{"compound": "Y2ZnGe", "space_group": "P21/m", "method": "r²SCAN", "plasma energy [eV]": 2.72, "vF,rms [×10⁵ m/s]": 3.34, "resistivity–mean free path product (ρλ) [×10⁻¹⁶ Ω m²]": 23.7, "ωp,min [eV]": 2.29, "maximum plasma frequency [eV]": 2.99, "ρ × λ (best axis) [×10⁻¹⁶ Ω m²]": 19.7}
{"compound": "cubic Ni-I boracite (Ni₃B₇O₁₃I)", "method": "r2SCAN+U", "me* [mₑ]": 15.00}
{"compound": "KMg₄Sb₃ (potassium magnesium antimonide)", "space_group": "P4/mmm", "method": "HSE", "computed direct band gap [eV]": 1.53, "computed energy gap including spin-orbit interaction [eV]": 1.10, "computed smallest direct gap including spin–orbit coupling (SOC) [eV]": 1.38}
{"compound": "K₂GeTeO₆", "space_group": "R3", "method": "r²SCAN", "energy separation between the two highest valence bands [eV]": 0.02}